When Ti₄Pb₂CaBaO₁₂ (space group Amm2, no. 38) is calculated with PBE0, the calculated energy gap is 4.6 eV.
When Ga₆PN₅ (space group Cm, no. 8) is calculated with HSE06@PBE, the calculated energy gap is 2.0 eV.
When Cs3SnPb2I9 (space group P-3m1) is calculated with HSEsol, the calculated energy gap is 1.4 eV.
When a (110)-cut slab of MgO (magnesium oxide) (thickness ≈ 10 Å, Ni substituted for the outermost Mg) is calculated with PBEsol, the calculated energy gap is 0.0 eV.
We ran HSE06@PBE on BaSrLaRuO6 (space group R3) and found that its calculated energy gap is 2.2 eV.
When a (010) slab of SbPO₄ (antimony phosphate) (space group P2₁/m, no. 11) (10.9 Å thick film) is calculated with PBE+D3, the calculated energy gap is 3.5 eV.
We ran HSE06 on Ga₂In₄As₅P (space group Cm, no. 8) and found that its calculated energy gap is 0.7 eV.
We ran PBE0@PBE on a two-dimensional crystal of BiSbTe₃ (space group C2/m, no. 12) (thickness of 2 layers) and found that its calculated energy gap is 1.2 eV.